We ran r2SCAN on PtSnP in P2_1/c and found that its imaginary part of the interband dielectric function at 3 eV is 23 and its imaginary part of the interband dielectric function at 5 eV is 10.
We ran r2SCAN on Hf3Ti2In4 in C2/m and found that its elastic modulus c44 is 72.8 GPa, its elastic modulus c55 is 44.1 GPa, its elastic modulus c66 is 85.2 GPa, its elastic modulus c15 is 12.2 GPa, its elastic modulus c25 is -17.3 GPa and its elastic modulus c35 is 7.7 GPa.
When MnPt5Bi in P4/mmm is calculated with r2SCAN, the manganese electric field gradient (V_zz) is -0.43 ×10²¹ V/m², the η of the EFG at Mn is 0.00, the magnitude of e²qQ/h at the Mn site is 3.47 MHz, the highest Mn NQR frequency is 1.04 MHz, the bismuth electric field gradient (V_zz) is -13.8 ×10²¹ V/m² and the η of the EFG at Bi is 0.00.
We ran r²SCAN+rVV10 shifted to the HSE06 gap on Sr3S2I2 in C2/m and found that its long-wavelength refractive index is 1.96, its high-frequency dielectric constant is 3.83, its n(589 nm) is 2.02, its birefringence in the long-wavelength limit is 0.011, its birefringence (λ = 589 nm) is 0.012 and its Abbe number is 22.